Crystal; Case; Method; Remark; Electron Schottky barrier height with polarization pointing away from the interface [eV]; Conduction-band offset from the electrode Fermi level (P toward the interface) [eV]; p-type SBH (polarization away from the interface) [eV]; Hole barrier height for polarization directed toward the interface [eV]
short-circuited Pt/BaTiO3/Pt heterostructure (tetragonal P4mm film, all layers (001)-oriented); 17 cation planes thick, ending in TiO2, fcc Pt strained to fit the film, abrupt single-domain model, with Sn in place of all the outermost cations at its top interface, polarized toward the top interface, reached by spontaneous reversal from the opposite polarity; PBEsol with a finer k-mesh on r2SCAN+rVV10 geometries; the same calculation in HSE06 missed its lab check; 0.34; 1.35; 1.51; 0.50
polar Pca2_1 HfO2(111) slab between the (0001) faces of two cobalt electrodes shorted together; t = 6 cation layers, hcp Co strained to film, monodomain, abrupt interfaces, P = 0 for cubic fluorite; RPBE on r2SCAN+rVV10 geometries; "the same calculation in HSE06 missed its lab check; an electrode reconstructed"; 1.82; 1.93; 2.74; 2.63
short-circuited Ir/KNbO3/Ir heterostructure (tetragonal P4mm film, all layers (001)-oriented); monodomain ferroelectric of 16 cation planes, NbO2 facing the bottom electrode and KO the top, fcc Ir epitaxially strained to it, atomically sharp interfaces, up-polarized after the down state reversed spontaneously; HSE06 band edges on the r2SCAN+rVV10 line-up; "this method missed its lab check; sensitive to the k-mesh; a band edge is near the Fermi level in r2SCAN+rVV10, so carriers may spill into the film"; 0.46; 0.17; 2.46; 2.74
P4mm KNbO3(001) slab between two SrO-terminated SrNbO3(001) electrodes held at the same potential; 17 cation planes thick, ending in NbO2, cubic perovskite SrNbO3 strained to fit the film, started as one domain, polarity named as it started; RPBE on r2SCAN+rVV10 geometries; "the same calculation in HSE06 missed its lab check; the film split into two opposed domains, so its polarization and field are only means; sensitive to the k-mesh; carriers spilled into the film in r2SCAN+rVV10, so barriers and fields reflect a pinned band edge, not the interface; rough, as the potential in the film isn't linear"; -0.50; -0.40; 2.12; 2.02
wurtzite Al0.67Sc0.33N(0001) film sandwiched between two Pt(111) electrodes under short-circuit boundary conditions; 8 cation planes thick, ordered alloy with zigzag chains of the rarer cation, fcc Pt strained to fit the film, abrupt single-domain model, with Sc in place of all the outermost cations at its top interface, polarized toward the top interface; TASK on r2SCAN+rVV10 geometries; the same calculation in HSE06 missed its lab check; 2.45; 3.64; 1.60; 0.41
MFM capacitor at V = 0 (film: Pca21 Hf0.5Zr0.5O2 (001), both electrodes: TaN (111) with Ta termination); 8 cation planes thick, ordered alloy, rock-salt TaN strained to fit the film, abrupt single-domain model, polarization counted from cubic fluorite, with 1 O removed for each outermost cation at its top interface, polarized toward the top interface; PBEsol with a finer k-mesh on r2SCAN+rVV10 geometries; "the same calculation in HSE06 missed its lab check; an electrode reconstructed"; 0.75; 0.42; 3.27; 3.60
short-circuited Ir/o-Hf0.5Zr0.5O2/Ir heterostructure (polar Pca2_1 phase, all layers (111)-oriented); 6 cation planes thick, ordered alloy, fcc Ir strained to fit the film, abrupt single-domain model, polarization counted from cubic fluorite, with 1/2 O removed for each outermost cation at its top interface, polarized away from the top interface; HSE06 band edges on the r2SCAN+rVV10 line-up; this method missed its lab check; 2.41; 2.69; 3.31; 3.03
wurtzite Al0.67Sc0.33N(0001) film sandwiched between two W(110) electrodes under short-circuit boundary conditions; 10 cation layers, cation-ordered alloy with the minority species in zigzag chains, body-centered cubic W strained into lattice match with the film, sharp-interface monodomain model; LDA on r2SCAN+rVV10 geometries; the same calculation in HSE06 missed its lab check; 0.71; 1.17; 2.09; 1.63